First-principles data

With transition-state theory on r2SCAN+rVV10 (no better than guessing on published processes), we obtain for the initial uptake of bis(ethylbenzene)molybdenum after the inhibitor ethanol (100 Pa; a full layer wherever it stays) on uncovered TiN(100) compared with amorphous SiO₂ having an OH density of 4.1 nm⁻² (partial pressure of the precursor: 10 Pa) (remark: this method missed its lab check on sticking probabilities; first steps on ideal surfaces, not a film's selectivity; one patch of a glass that a learned potential made; the limits are for a further step that takes 1 s or no time; the slab has a lower form; this approach missed its lab check on selectivity; uptake on SiO2 is rough; uptake on TiN(100) is rough) a lower bound of log10 of the TiN(100)-to-SiO₂ uptake-rate ratio at 150 °C of -19.7, a lower bound of log10 of the TiN(100)-to-SiO₂ uptake-rate ratio at 250 °C of -15.8, a lower bound of log10 of the TiN(100)-to-SiO₂ uptake-rate ratio at 350 °C of -13.1, an upper limit of log10 of the uptake rate on TiN(100) over that on SiO₂ at 150 °C of -18.2, an upper limit of log10 of the uptake rate on TiN(100) over that on SiO₂ at 250 °C of -12.0 and an upper limit of log10 of the uptake rate on TiN(100) over that on SiO₂ at 350 °C of -7.7.